Within HISS+SOC, SrLaCuSe3 (P21/m, no. 11) is found to have a mean electron effective mass of 0.46 m_e.

ordered Sr0.5Ca0.5O (I41/amd, no. 141) was studied in vdW-DF-C09, where its mean electron effective mass equals 0.52 m_e.

Within LDA, Ga4AlP3Sb2 (Cm, no. 8) is found to have a mean electron effective mass of 0.21 m_e.

A 2D slab of WMoSeTe3 (Pmn21, no. 31) (1 layer thick) was studied in MVS, where its mean electron effective mass equals 0.46 m_e.

InAlSe3 (R3m, no. 160) was studied in HSEsol, where its mean electron effective mass equals 0.14 m_e.

Within r²SCAN, Mo3S2Se4 (Cm, no. 8) (remark: doubtful) is found to have a mean electron effective mass of 0.64 m_e.

NaLiH2Se2 (Pnn2, no. 34) was studied in LDA, where its mean electron effective mass equals 0.35 m_e.

Within LDA, ordered Sn2.5Si0.5N4 (R-3m, no. 166) is found to have a mean electron effective mass of 0.14 m_e.

RaAg2SnS4 (I222, no. 23) was studied in SCAN+rVV10, where its mean electron effective mass equals 0.29 m_e.

Within r²SCAN, ordered Cs2Te2.5Se0.5 (Cm, no. 8) is found to have a mean electron effective mass of 0.44 m_e.

Within r²SCAN+D3(BJ), As4SeS3Br4 (Cm, no. 8) is found to have a mean electron effective mass of 0.44 m_e.

Within BLYP, Ir4Bi3SbSe4 (R3) is found to have a mean electron effective mass of 0.31 m_e.